{"formula": "cubic BN", "case": "Ti at an interstitial site (Tiᵢ), charge-neutral", "xc": "r2SCAN", "interatomic distance r between Ti and its 4th–6th closest N atoms [Å]": 2.07, "Ti–N stretching force constant for the 4th to 6th nearest N atoms [eV/Å²]": 12.0}